SnPtO4 (space group Cmmm), (010) surface, 9.9 Å film by r2SCAN meta-GGA -> specific surface energy 1.32 J/m²
Ru2Pt2NiAl5 (space group P4/mmm), (110) face, 4.3 Å film by DFT (PBEsol) -> specific surface energy 1.99 J/m²
Nb3W4Mo4 (space group C2/m), (100) face, 14.3 Å film by HSE06 hybrid DFT (remark: doubtful: it includes the strain energy of another functional's geometry) -> specific surface energy 3.84 J/m²
D019 Fe3Ga (space group P63/mmc), (10-10) face, 4.4 Å film by PBEsol+SOC -> specific surface energy 1.96 J/m²
CrIr3 (space group P63/mmc), (0001) surface, 6.4 Å film by MACE-MPA-0 (machine-learned potential) -> specific surface energy 2.43 J/m²
SrNi3Ge2 (space group P63/mmc), (10-10) face, 10.4 Å film by SevenNet-0 (machine-learned potential) -> specific surface energy 1.29 J/m²
Mg5La6Ag (space group Cmmm), (010) surface, 16.5 Å film by r²SCAN+SOC (remark: doubtful: it includes the strain energy of another functional's geometry) -> specific surface energy 0.88 J/m²
RhNi3 (space group Pm-3m), (111) face, 6.2 Å film by PET-OMat-S (machine-learned potential) -> specific surface energy 1.88 J/m²